Crystal; Symmetry; System; Functional; Remark; Work function φ [eV]
ReGaSi (rhenium gallium silicide); #129; (110)-oriented surface, 4.5 Å thick; r2SCAN+rVV10; -; 4.51
NbMo2; I4/mmm; (001) surface, 4.8 Å film; DFT-PBEsol; -; 3.86
Sr-Zr-Pt compound SrZrPt2; -; (110) thin film, ~10 Å thick, indexed on the ordered crystal's axes, outermost Sr replaced by Ba; DFT-HSE06; -; 2.63
SrRhAs (strontium rhodium arsenide); #194; (11-20)-oriented surface, 6.2 Å thick; DFT-r2SCAN; -; 3.14
Mn-Ni compound Mn5Ni; #189; (10-10)-oriented surface, 14.8 Å thick; DFT-PBEsol; doubtful; 3.85
Sc2HfB6 (scandium hafnium boride); #191; (10-10)-oriented surface, 4.7 Å thick; r2SCAN+SOC; -; 4.08
CaCoGa4; Pmma; (001) surface, 6.8 Å film; DFT-HSE06; -; 3.22
Mo-Ru-Ni compound MoRu2Ni; -; (100) thin film, film thickness ca. 8 Å, Miller–Bravais indices {11-20} in the underlying hexagonal lattice; optB88-vdW; -; 4.67
Cs2IrCl4Br2 (101); #139; 11.9 Å thick; DFT (LDA); -; 5.79
Rh-Ni-In compound Rh5NiIn6; #10; (001)-oriented surface, 6.8 Å thick; r2SCAN+rVV10; doubtful: the k-mesh, or the interpolation on it, may be too coarse; 4.75
Ti3Ta2C4; C2/m; (001) surface, 19.6 Å film; SCAN+rVV10; -; 3.87
Hf4AlP; P4/mcc; (101) surface, 4.1 Å film; DFT-r2SCAN; -; 3.78